According to B3LYP-D4/C-PCM with no outer waters, aqueous-phase [VF₅(OH)]− (six-coordinate octahedral, total spin 0) has a min. bond length (V-F) of 1.786 Å, a d_max(V–F) of 1.830 Å and a vanadium–hydroxide bond length of 1.768 Å.

According to B3LYP-D4/C-PCM with no outer waters, aqueous-phase [VOF₃(H₂O)]− (distorted trigonal bipyramidal, doublet) has a min. bond length (V-F) of 1.872 Å, a d_max(V–F) of 1.881 Å, a bond distance between vanadium and the oxo oxygen of 1.604 Å and a V–OH2 bond length of 2.119 Å.